Ba3Fe2PbO9 in P-3m1 was studied in r²SCAN, where its mean atomic volume equals 13 Å^3/atom. PdNiCuSn in Pmmm was studied in DFT-LDA, where its density of states N(E) averaged over approximately EF ± 0.2 eV equals 0.420 states/eV per atom and its mean Fermi speed equals 5.995 10⁵ m/s. Ni3In in P6_3/mmc (under an applied pressure of 4 GPa) was studied in SevenNet-0 (machine-learned potential), where its mean atomic volume equals 13 Å^3/atom. As2S2Se in R3m (+1% (0001) biaxial strain) was studied in HSE06+D3, where its unit cell dimension a equals 3.672 angstrom, its unit-cell parameter c equals 27.33 angstrom, its volumetric mass density equals 4.572 g cm⁻³, its average distance from each atom to its closest neighbor equals 2.561 angstrom, its minimum first-shell distance around Se equals 2.578 angstrom and its largest Se–ligand distance in the first coordination shell equals 2.578 angstrom. Within OFR2, Ge3Sn4 in P-3m1 (remark: doubtful: it includes the strain energy of another functional's geometry) is found to have a heat of formation of 0.2 eV atom⁻¹. Pd2Ag2Sn3 in Amm2 was studied in PET-OMat-S (machine-learned potential), where its isotropic shear modulus μ (Hill approximation) equals 16.07 GPa, its E_Hill equals 44.60 GPa, its isotropic Poisson ratio (VRH) equals 0.388, its polycrystalline longitudinal elastic wave velocity vl equals 3.159 km s⁻¹, its isotropic aggregate VS equals 1.353 km s⁻¹ and its θD from elastic constants equals 164.5 K. Li2VF6 in P-31m was studied in GGA-PBEsol, where its isotropic aggregate VS equals 3.414 km s⁻¹ and its θD from elastic constants equals 524.8 K. HfZnGa2 in P4/mmm was studied in GGA-PBEsol (remark: without LO-TO splitting), where its maximum zone-center phonon frequency (no LO-TO splitting) equals 216 cm⁻¹. Cd2InSbO6 in R3 (under uniaxial strain of +2.25% in the [0001] direction) was studied in HSE, where its theoretical band gap equals 2.3 eV. Ca2ScNbO6 in P4/mmm was studied in r²SCAN, where its theoretical smallest direct gap equals 1.761 eV. HfZr4Zn in P4/mmm was studied in PET-OMat-S (machine-learned potential) (remark: without LO-TO splitting), where its maximum zone-center phonon frequency (no LO-TO splitting) equals 180 cm⁻¹. Ga2AlN2As in P6_3mc was studied in r2SCAN+rVV10, where its volumetric mass density equals 4.880 g cm⁻³, its average distance from each atom to its closest neighbor equals 2.000 angstrom, its unit cell dimension a equals 3.080 angstrom, its unit-cell parameter c equals 22.31 angstrom and its average As-site bond length (first coordination sphere) equals 2.474 angstrom. BaAl2ZrO6 in P2_1/c (under an applied pressure of 2.5 GPa) was studied in GGA-PBEsol, where its theoretical smallest direct gap equals 3.992 eV. Within GGA-PBEsol, ZrSnSi2O8 in I-4 (+3% biaxial strain parallel to (001), zero out-of-plane strain) (remark: doubtful) is found to have a direction-averaged hole mass mh (harmonic mean) of 1.490 m0. Within HSE, PbSeS in P4/mbm is found to have a mean atomic volume of 25 Å^3/atom. Within HSE06+D3(BJ), HfZrNb2N4 in P3m1 (using the HfZrRu2N4 cell parameters) is found to have a theoretical band gap of 0.0 eV.